Calculated properties

With DFT (r2SCAN), we obtain for La2CuZn3Ge4 [P-4m2] a DOS at the Fermi level of 0.21 per eV per atom.
Calculations on Mn2PdN [No. 59] with DFT (r2SCAN) yield a DOS at the Fermi level of 0.28 per eV per atom.
Calculations on CsPtWO6 [Imma] with DFT (r2SCAN) yield a DOS at the Fermi level of 0.31 per eV per atom.
Calculations on MnFeZn2 [No. 139] with DFT (r2SCAN) yield a DOS at the Fermi level of 0.50 per eV per atom.
Calculations on CoCu14In [No. 38] with DFT (r2SCAN) yield a DOS at the Fermi level of 0.31 per eV per atom.
With DFT (r2SCAN), we obtain for YPd2Au6 [No. 12] a DOS at the Fermi level of 0.27 per eV per atom.
Calculations on CaRh2In5 [No. 71] with DFT (r2SCAN) yield a DOS at the Fermi level of 0.40 per eV per atom.
With DFT (r2SCAN), we obtain for Y2Nb4Al3N3 [No. 15] a DOS at the Fermi level of 0.47 per eV per atom.
With DFT (r2SCAN), we obtain for ScNb2Pd9 [No. 123] a DOS at the Fermi level of 0.64 per eV per atom.
With DFT (r2SCAN), we obtain for Ca2MgAl3 [No. 166] a DOS at the Fermi level of 0.49 per eV per atom.
Calculations on PtAu2Sb6 [P-31m] with r2SCAN+rVV10 yield a DOS at the Fermi level of 0.39 per eV per atom.
With DFT (r2SCAN), we obtain for NaPd2PtSi2 [No. 44] a DOS at the Fermi level of 0.22 per eV per atom.